First-principles data

With HSE06 ΔSCF, we obtain for a Si atom (bonded to 1 O at 1.66 Å and 3 Si at 2.32 to 2.35 Å; 4.9 Å from the defect's centre; 1.1 Å into the Si from the interface) at interstitial H (charge -1; 0.3 Å into the Si from the interface) in a stack of SiO2 layer on the (110) surface of silicon (remark: atoms' shifts narrowly missed their lab check; one small model of the interface; the frozen core made Si's shifts 12% too large in test molecules) a Si 2p chemical shift relative to the same atom in the absence of the defect of -0.29 eV. Calculations on a Si atom (bonded to 2 O at 1.63 to 1.66 Å, 1 N at 1.72 Å and 1 Si at 2.30 Å; 1.4 Å from the defect's centre; 0.5 Å into the amorphous SiO2 from the interface) at an O vacancy (charge 0; 0.2 Å into the amorphous SiO2 from the interface) in a stack of SiO2-covered Si3N4 with HSE06 ΔSCF (remark: atoms' shifts narrowly missed their lab check; one small model of the interface; the frozen core made Si's shifts 12% too large in test molecules; includes this model's interface dipole) yield a Si 2p binding energy shift relative to the average inside the defect-free amorphous Si3N4 of 0.28 eV. Calculations on a Si atom (bonded to 1 F at 1.57 Å and 3 O at 1.61 to 1.67 Å; bonded to the added F; 1.4 Å into the amorphous SiO2 from the interface) at an O vacancy with added 2 F (charge 0; 0.1 Å into the amorphous SiO2 from the interface) in a stack of m-HfO2(001) on a-SiO2 with HSE06 ΔSCF (remark: atoms' shifts narrowly missed their lab check; one small model of the interface; atoms move off their sites; the frozen core made Si's shifts 12% too large in test molecules) yield a Si 2p chemical shift relative to the same atom in the absence of the defect of 0.82 eV. Calculations on iron at an interstitial site in 4H-silicon carbide (4H polytype, charge -2, atom: Si with 4 C at 1.88 to 1.95 Å and 1 Fe at 2.21 Å, 2.2 Å from the defect) with r2SCAN ΔSCF (remark: such values missed their lab check; the frozen core may make Si's shifts 10 to 20% too large) yield a ΔEB(Si 2p) relative to the same site in the perfect lattice of -1.15 eV, a Si 2p XPS chemical shift vs. the mean of all silicon sites in the defect-free crystal of -1.13 eV, an initial-state term of ΔEB(Si 2p) (defective minus perfect crystal, same site) of -0.95 eV and a final-state contribution to the Si 2p core-level shift relative to the same site in the perfect crystal of -0.20 eV. With PBEsol ΔSCF on HSE06 geometries, we obtain for a Si atom (bonded to 4 C at 1.86 to 1.95 Å; 2.5 Å from the defect's centre; 0.7 Å into the 4H-SiC from the interface at the Si face (0001) of 4H-SiC) at interstitial H (charge 0; spin moment 1 μB; 1.1 Å into the amorphous SiO2 from the interface at the Si face (0001) of 4H-SiC) in a stack of nitrided SiO2 layer on the basal faces of 4H-SiC (remark: atoms' shifts narrowly missed their lab check; one small model of the interface; the mean of any spin-split line; the frozen core made Si's shifts 12% too large in test molecules) a Si 2p binding energy minus its average over interior sites of the 4H-SiC without the defect of -0.04 eV.